Computed values

1. InRh3Zn2 (P4/mmm): r2SCAN meta-GGA calculated energy band gap 0.00 eV
2. CdLiPS4 (I-4), on the lattice of LiCdPSe4: BEEF-vdW calculated energy band gap 2.34 eV
3. GeTe2 (P41212): HSE06 hybrid DFT calculated energy band gap 1.09 eV [experiment: GeTe2 (cubic): optical gap 0.7 eV (film, annealed at 200 °C, crystallised, some Te-Te bonds, Tauc plot)]
4. Ag2CaSn3 (P6/mmm): r2SCAN meta-GGA calculated energy band gap 0.00 eV